CdYNaF$_{6}$ [Imm2] by DFT (r2SCAN) → magnetic moment 0.00 μB per atom